First-principles data

| formula | space group | theory | remark | result |
|---|---|---|---|---|
| KAcSiSe4 | P21 | r²SCAN+rVV10 | or more | hole effective mass in the heaviest direction 50 m_0 |
| calcium zinc oxide (CaZn2O3) | #36 | r2SCAN | - | hole effective mass in the heaviest direction 6.411 m_0; energy separation to the next band at the valence band maximum 0.13 eV |